DFT results

At the r2SCAN meta-GGA level, NaMgBO3 (P63/mmc) shows a calculated bandgap of 4.00 eV.
At the r2SCAN meta-GGA level, Ca₆Pd₂Ag (P3̄1m) shows a mass density of 3.11 g/cc, an energy above the convex hull of competing phases of 100 meV atom⁻¹, a cohesive energy of 2.97 eV atom⁻¹ and a density of states at the Fermi level of 0.63 per eV per atom.